Q: What does r2SCAN+U give for Ca6Co3FeO12 in C2, no. 5?
A: The second-order elastic constant C11 is 259 GPa, the second-order elastic constant C12 is 84.0 GPa, the second-order elastic constant C13 is 112 GPa, the second-order elastic constant C22 is 245 GPa, the second-order elastic constant C23 is 85.1 GPa and the second-order elastic constant C33 is 243 GPa.

Q: What does r2SCAN give for LaY3Mn4Si4 in P4mm?
A: The Bader partial charge averaged over La sites is 1.17 e, the Bader partial charge averaged over Y sites is 1.50 e, the Bader partial charge averaged over Mn sites is 0.31 e and the Bader partial charge averaged over Si sites is -1.73 e.